First-principles data

When VTi2S2Se4 (space group P3m1) (on the lattice of TaTi2S2Se4) is calculated with v2-sregTM, the mean density of states in a window of roughly ±0.2 eV centred on EF is 0.206 states/eV per atom, the spin polarization ratio near the Fermi energy is 23.47 % and the maximum site-projected spin moment is 1.069 μ_B.

When Ag1 Al4 Co3 (space group P3m1, No. 156) is calculated with HSE12, the mean density of states in a window of roughly ±0.2 eV centred on EF is 0.253 states/eV per atom, the spin polarization ratio near the Fermi energy is 15.95 % and the maximum site-projected spin moment is 2.169 μ_B.

When Nb1 Ni1 Si3 (space group Cmmm, No. 65) (under uniaxial strain of -0.8% in the [001] direction) is calculated with HISS, the mean density of states in a window of roughly ±0.2 eV centred on EF is 0.386 states/eV per atom, the strain-induced change in total energy is 0.704 meV per atom and the longitudinal stress in uniaxial tension (+) or compression (−) is -1.935 GPa.

We ran GGA-PBEsol on Ca2 Fe1 Ni3 P4 (space group P-4m2, No. 115) (remark: not the ground state) and found that its mean density of states in a window of roughly ±0.2 eV centred on EF is 0.578 states/eV per atom, its spin polarization ratio near the Fermi energy is 14.06 % and its maximum site-projected spin moment is 1.176 μ_B.

When Co7 Hf2 (space group C2/m, No. 12) is calculated with HSE (remark: doubtful: it relaxed to a cell whose proportions differ from the given one's by over 8%), the mean density of states in a window of roughly ±0.2 eV centred on EF is 0.321 states/eV per atom, the spin polarization ratio near the Fermi energy is 10.50 % and the maximum site-projected spin moment is 1.946 μ_B.

We ran SCAN on N3 Ti2 Y1 (space group I4/mmm, No. 139) (+2% biaxial strain parallel to (001)) (remark: doubtful: the average over energy may be far from the value at the Fermi level itself, and can even change the other way) and found that its mean density of states in a window of roughly ±0.2 eV centred on EF is 0.410 states/eV per atom.

When Al2 Au1 Ge1 Sr1 (space group I4mm, No. 107) is calculated with LAK, the mean density of states in a window of roughly ±0.2 eV centred on EF is 0.231 states/eV per atom.

We ran GGA-PBEsol on Ca1 Ga2 Mg1 Ni1 (space group P4/mmm, No. 123) (under an applied pressure of 3 GPa) and found that its mean density of states in a window of roughly ±0.2 eV centred on EF is 0.490 states/eV per atom.

We ran HSE on Ti3Pd2PtIn3 (space group P-62m) (+3.6% uniaxial strain along [0001]) and found that its mean density of states in a window of roughly ±0.2 eV centred on EF is 0.319 states/eV per atom, its spin polarization ratio near the Fermi energy is -10.94 % and its maximum site-projected spin moment is 0.739 μ_B.

We ran HSE on Co4 Cu1 Pd1 (space group P-6, No. 174) (remark: doubtful: the cells may be in different spin or electronic states, so their differences needn't come from the stated change) and found that its mean density of states in a window of roughly ±0.2 eV centred on EF is 0.373 states/eV per atom, its spin polarization ratio near the Fermi energy is -29.25 % and its maximum site-projected spin moment is 2.205 μ_B.

When Al1 Co1 Ga1 Sc4 Zn1 (space group R3m, No. 160) is calculated with vdW-DF2, the mean density of states in a window of roughly ±0.2 eV centred on EF is 0.566 states/eV per atom, the spin polarization ratio near the Fermi energy is 8.39 % and the maximum site-projected spin moment is 1.121 μ_B.

When Cu1 Pd5 Ti2 (space group I4/mmm, No. 139) is calculated with GAM, the mean density of states in a window of roughly ±0.2 eV centred on EF is 1.126 states/eV per atom, the spin polarization ratio near the Fermi energy is 81.52 % and the maximum site-projected spin moment is 0.508 μ_B.

When HfMnAu6 (space group C2/m) (+3.6% uniaxial strain along [010]) is calculated with HSE, the mean density of states in a window of roughly ±0.2 eV centred on EF is 0.283 states/eV per atom, the spin polarization ratio near the Fermi energy is 0.75 %, the maximum site-projected spin moment is 4.608 μ_B, the strain-induced change in total energy is 4.725 meV per atom and the longitudinal stress in uniaxial tension (+) or compression (−) is 2.490 GPa.

We ran r²SCAN on Bi1 Ir1 Ti6 (space group Pm-3, No. 200) and found that its mean density of states in a window of roughly ±0.2 eV centred on EF is 1.003 states/eV per atom.

We ran HISS on Co2 Fe2 Ni3 (space group Cm, No. 8) (in the unit cell of Co2Pd2Ni3) and found that its mean density of states in a window of roughly ±0.2 eV centred on EF is 0.202 states/eV per atom, its spin polarization ratio near the Fermi energy is 5.80 % and its maximum site-projected spin moment is 3.323 μ_B.

We ran MGGAC on Ta7Ni (space group Im-3m) (+2.25% biaxial strain in the (110) plane) and found that its mean density of states in a window of roughly ±0.2 eV centred on EF is 1.002 states/eV per atom.